Formula, Case, Functional, Remark, Longest Al-H bond length within the adsorbate [Å]
AlH2(CH3) adsorbed at the Al-terminated γ-TiAl(110) surface, -, rev-vdW-DF2, -, 1.93
"AlH2(N,N'-dimethylacetamidinato) on the (111) surface of nickel", "Me-amd: N,N'-dimethylacetamidinate", rev-vdW-DF2, "some starts fell apart, so it may be short-lived", 1.85